| crystal | symmetry | method | remark | E_f [eV per atom] | expt. |
|---|---|---|---|---|---|
| FrCrSe2 | R-3m | LAK | doubtful: it includes the strain energy of another functional's geometry | -0.95 | - |
| MgZnSc4Se8 | F-43m | rev-vdW-DF2 | - | -1.54 | - |
| Cd2SnPbPAs3 | P1, no. 1 | LDA | doubtful: it includes the strain energy of another functional's geometry | 0.01 | - |
| NaCu4S4 | P-3m1, no. 164 | PBEsol | - | -0.41 | - |
| K2Li2ThS4 | C2/m, no. 12 | r²SCAN | - | -1.83 | - |
| Sc6IrSb2 | P-62m, no. 189 | rMS-RPBEl | doubtful: it includes the strain energy of another functional's geometry | -0.79 | - |
| C40 TiSi2 | P6222 | vdW-DF2 | doubtful: it includes the strain energy of another functional's geometry | -0.13 | TiSi2 (orthorhombic, Fddd): formation enthalpy -42.9 kcal/mol |
| CoRh3Cu4Al8 | Imm2, no. 44 | TM | doubtful: it includes the strain energy of another functional's geometry | -0.61 | - |